First-principles data

Q: What does r²SCAN+rVV10 give for Au on free-standing graphene with a 21.8° tilt GB (5-7 defects) (at the saddle point for penetration through the sheet)?
A: The magnitude of z relative to the sheet midplane is 0.99 Å, the Bader charge of Au is 0.45 e, the m_Hirshfeld(Au) is 0.15 μB, the total magnetisation is 1 μB, the shortest Au-C distance is 1.97 Å and the sheet distortion energy (E_dist) is 10.81 eV.

Q: What does r²SCAN+rVV10 give for one Sb atom on free-standing nanoporous graphene with a pore made by removing one carbon hexagon, its 6 rim atoms replaced by N (at the relaxed adatom position) (remark: this method missed its lab check)?
A: The magnitude of z relative to the sheet midplane is 0.00 Å.

Q: What does r²SCAN+rVV10 give for one K atom on free-standing graphene with a Stone-Wales defect (where it lands) (remark: this method missed its lab check)?
A: The magnitude of z relative to the sheet midplane is 2.49 Å.

Q: What does r²SCAN+rVV10 give for one Pt atom on substrate-free graphene with a complex of one C vacancy and 3 N substitutionals on its rim sites (at the saddle point for penetration through the sheet)?
A: The magnitude of z relative to the sheet midplane is 0.02 Å, the Bader charge of Pt is 0.76 e, the shortest Pt-N distance is 1.88 Å, the shortest Pt-C distance is 2.28 Å and the sheet distortion energy (E_dist) is 3.21 eV.

Task: estimate the r²SCAN+rVV10 result for single Sc atom on freestanding graphene with a H-terminated four-atom hole (one C and its three neighbours), one H on each of 6 rim atoms (at the saddle point for penetration through the sheet).
Answer: magnitude of z relative to the sheet midplane 0.01 Å, Bader charge of Sc 1.39 e, m_Hirshfeld(Sc) 0.78 μB, total magnetisation 1 μB, shortest Sc-H distance 2.13 Å and shortest Sc-C distance 2.23 Å

Q: What does r²SCAN+rVV10 give for lone titanium atom on a free-standing one-layer 1H-WS2 membrane with one vacant S column (two S atoms missing) (at the relaxed adatom position) (remark: this method missed its lab check)?
A: The magnitude of z relative to the sheet midplane is 1.90 Å.

Task: estimate the r²SCAN+rVV10 result for one Rh atom on free-standing graphene with a single C vacancy, at 4% biaxial tension (at the transition state for passing through).
Answer: magnitude of z relative to the sheet midplane 0.00 Å, Bader charge of Rh 0.33 e, shortest Rh-C distance 1.80 Å and sheet distortion energy (E_dist) 0.58 eV

Task: estimate the r²SCAN+rVV10 result for one Sb atom on free-standing pristine monolayer 1T-HfS2 (at the transition state for passing through).
Answer: magnitude of z relative to the sheet midplane 0.48 Å, Bader charge of Sb 0.23 e, m_Hirshfeld(Sb) 0.18 μB, total magnetisation 1 μB, shortest Sb-S distance 2.47 Å and shortest Sb-Hf distance 2.69 Å

Q: What does r²SCAN+rVV10 give for single Fe adatom on free-standing pristine graphene (at the relaxed adatom position) (remark: this method missed its lab check)?
A: The magnitude of z relative to the sheet midplane is 1.91 Å.

Q: What does r²SCAN+rVV10 give for Ir adatom on free-standing 1H-MoSe2 monolayer with a MoSe_6 vacancy, one Mo removed with all six nearest Se (at its most stable site)?
A: The magnitude of z relative to the sheet midplane is 0.09 Å, the Bader charge of Ir is -0.57 e, the m_Hirshfeld(Ir) is 0.03 μB, the total magnetisation is 1 μB, the shortest Ir-Mo distance is 2.35 Å and the shortest Ir-Se distance is 2.39 Å.

Q: What does r²SCAN+rVV10 give for single nickel atom on free-standing graphene with a triple vacancy (at the relaxed adatom position) (remark: this method missed its lab check)?
A: The magnitude of z relative to the sheet midplane is 0.00 Å.

Q: What does r²SCAN+rVV10 give for single W adatom on a free-standing pristine 1T-PtS2 monolayer (at the saddle point for penetration through the sheet)?
A: The magnitude of z relative to the sheet midplane is 0.06 Å, the Bader charge of W is 1.62 e, the m_Hirshfeld(W) is 0.00 μB, the total magnetisation is 0 μB, the shortest W-S distance is 2.25 Å and the shortest W-Pt distance is 2.43 Å.

Task: estimate the r²SCAN+rVV10 result for Li adatom on a free-standing 1T-PtS2 monolayer with a nearest-neighbour S divacancy across the layer, one vacancy in the top and one in the bottom face (at the relaxed adatom position) (remark: this method missed its lab check).
Answer: magnitude of z relative to the sheet midplane 2.14 Å

Task: estimate the r²SCAN+rVV10 result for V adatom on a free-standing 1T-HfSe2 monolayer with a nearest-neighbour Se divacancy across the layer, one vacancy in the top and one in the bottom face (at its most stable site).
Answer: magnitude of z relative to the sheet midplane 1.59 Å, Bader charge of V 0.13 e, shortest V-Se distance 2.51 Å and shortest V-Hf distance 2.76 Å

Q: What does r²SCAN+rVV10 give for one Sc atom on free-standing monolayer 1H-MoSe2 with a vacancy of one Mo and all its six Se neighbours (where it lands) (remark: this method missed its lab check)?
A: The magnitude of z relative to the sheet midplane is 1.31 Å.

Task: estimate the r²SCAN+rVV10 result for one Na atom on a free-standing 1H-MoTe2 sheet with an isolated Mo vacancy (at the saddle point for penetration through the sheet).
Answer: magnitude of z relative to the sheet midplane 1.91 Å, Bader charge of Na 0.79 e, shortest Na-Te distance 2.66 Å and sheet distortion energy (E_dist) 1.67 eV

Task: estimate the r²SCAN+rVV10 result for single Cr adatom on a free-standing pristine 1T-HfS2 monolayer (at the relaxed adatom position) (remark: this method missed its lab check).
Answer: magnitude of z relative to the sheet midplane 2.32 Å

Task: estimate the r²SCAN+rVV10 result for one Ti atom on free-standing pristine monolayer 1H-WSe2, at 6% biaxial tension (at the relaxed adatom position) (remark: this method missed its lab check).
Answer: magnitude of z relative to the sheet midplane 2.99 Å

Task: estimate the r²SCAN+rVV10 result for one Na atom on free-standing 1H-MoS2 single layer with one column of S (upper and lower) substituted by O (at the saddle point for penetration through the sheet).
Answer: magnitude of z relative to the sheet midplane 0.00 Å, Bader charge of Na 0.81 e, m_Hirshfeld(Na) 0.01 μB, total magnetisation 1 μB, shortest Na-O distance 2.07 Å and shortest Na-Mo distance 2.33 Å

Q: What does r²SCAN+rVV10 give for one Cu atom on free-standing pristine monolayer 1H-WSe2, at 2% biaxial tension (where it lands) (remark: this method missed its lab check)?
A: The magnitude of z relative to the sheet midplane is 2.78 Å.

Q: What does r²SCAN+rVV10 give for lone Sb adatom on a suspended h-BN sheet, one layer thick, with a tetravacancy of one N and its three neighbours, its 6 edge atoms each saturated with one H (at the relaxed adatom position) (remark: this method missed its lab check)?
A: The magnitude of z relative to the sheet midplane is 3.36 Å.

Q: What does r²SCAN+rVV10 give for one antimony atom on an unsupported 1H-MoS2 monolayer with two neighbouring columns of sulfur removed (at the relaxed adatom position) (remark: this method missed its lab check)?
A: The magnitude of z relative to the sheet midplane is 2.11 Å.

Task: estimate the r²SCAN+rVV10 result for single V adatom on a free-standing pristine 1T-TiS2 monolayer (at the saddle point for penetration through the sheet).
Answer: magnitude of z relative to the sheet midplane 0.30 Å, Bader charge of V 1.27 e, m_Hirshfeld(V) 0.65 μB, total magnetisation 1 μB, shortest V-S distance 2.20 Å and shortest V-Ti distance 2.50 Å

Task: estimate the r²SCAN+rVV10 result for Pt (single atom) / free-standing pristine 1L 1H-MoS2 (at the saddle point for penetration through the sheet).
Answer: magnitude of z relative to the sheet midplane 0.23 Å, Bader charge of Pt -0.08 e, m_Hirshfeld(Pt) 0.16 μB, total magnetisation 0 μB, shortest Pt-S distance 2.25 Å and shortest Pt-Mo distance 2.41 Å

Q: What does r²SCAN+rVV10 give for single Sb adatom on a free-standing pristine 1T-HfSe2 monolayer (at the relaxed adatom position) (remark: this method missed its lab check)?
A: The magnitude of z relative to the sheet midplane is 2.99 Å.

Task: estimate the r²SCAN+rVV10 result for one gold atom on an unsupported 1H-WS2 monolayer with two neighbouring columns of sulfur removed (at the relaxed adatom position) (remark: this method missed its lab check).
Answer: magnitude of z relative to the sheet midplane 2.08 Å

Q: What does r²SCAN+rVV10 give for lone niobium atom on a free-standing one-layer 1H-MoSe2 membrane with one vacant Se column (two Se atoms missing) (at the saddle point for penetration through the sheet)?
A: The magnitude of z relative to the sheet midplane is 0.02 Å, the Bader charge of Nb is 1.19 e, the m_Hirshfeld(Nb) is 0.25 μB, the total magnetisation is 1 μB, the shortest Nb-Se distance is 2.44 Å and the shortest Nb-Mo distance is 2.49 Å.

Task: estimate the r²SCAN+rVV10 result for single Cs atom on freestanding pristine monolayer GaS (at the relaxed adatom position) (remark: this method missed its lab check).
Answer: magnitude of z relative to the sheet midplane 5.03 Å

Q: What does r²SCAN+rVV10 give for Pt (single atom) / free-standing pristine 1L 1H-MoTe2 (at its most stable site)?
A: The magnitude of z relative to the sheet midplane is 0.00 Å, the Bader charge of Pt is -0.68 e, the m_Hirshfeld(Pt) is 0.01 μB, the total magnetisation is 0 μB, the shortest Pt-Mo distance is 2.57 Å and the shortest Pt-Te distance is 2.57 Å.

Q: What does r²SCAN+rVV10 give for one Sc atom on a free-standing 1H-WS2 sheet with an isolated W vacancy (at the relaxed adatom position) (remark: this method missed its lab check)?
A: The magnitude of z relative to the sheet midplane is 0.00 Å.

Task: estimate the r²SCAN+rVV10 result for one Hf atom on free-standing monolayer h-BN with a four-atom hole (one N and its three neighbours) whose 6 rim atoms each carry one H (where it lands) (remark: this method missed its lab check).
Answer: magnitude of z relative to the sheet midplane 2.09 Å

Q: What does r²SCAN+rVV10 give for one Ti atom on substrate-free graphene with a V6 hole (one C6 ring removed) and one F attached to each of its 6 rim atoms (at the saddle point for penetration through the sheet)?
A: The magnitude of z relative to the sheet midplane is 1.76 Å, the Bader charge of Ti is 1.33 e, the m_Hirshfeld(Ti) is 1.46 μB, the total magnetisation is 2 μB, the shortest Ti-F distance is 1.98 Å and the shortest Ti-C distance is 1.98 Å.